Q: What does PBEsol ΔSCF on r2SCAN+rVV10 geometries give for a surface Ga atom (bonded to 4 O, and to F of the adsorbate; 1.8 Å below the adsorbate-free surface's top heavy atom) beside reacted NF3 (split into FNO (with O from the slab, with no bond to the surface), F (on Ga and Zn) and F (on Ga)) on InGaZnO₄ (amorphous, 6.9 surface OH per nm²) (adsorbed at a surface density of 0.86 × 10¹⁴ per cm²) (remark: its lab check passed, but had no case like this; one small patch, and a learned potential made the glass; the surface is metastable, as it has a lower form; other products may be lower)?
A: The Ga 2p3/2 chemical shift referenced to the substrate's own Ga 2p3/2 line is 0.90 eV.